Simulation summary

Rh3NiGa2 (P2/m), on the lattice of Rh3PtGa2 by PBEsol -> density of states within about 0.2 eV of the Fermi energy 0.965 states/eV per atom, spin polarization near EF -6.89 %, maximum spin magnetic moment on a single atom 0.196 μB
TiTaGaC (P-3m1), +3% (0001) biaxial strain by PBEsol -> density of states within about 0.2 eV of the Fermi energy 0.334 states/eV per atom, energy relative to the unstrained structure 26.42 meV atom⁻¹, mean biaxial stress (tension positive) 9.859 GPa
HfTa (Fd-3m), on the lattice of HfW by r2SCAN -> density of states within about 0.2 eV of the Fermi energy 1.403 states/eV per atom, Fermi velocity averaged over the Fermi surface 4.737 10⁵ m/s
Ta3TiW4 (Cmmm) by HISS+SOC -> density of states within about 0.2 eV of the Fermi energy 0.784 states/eV per atom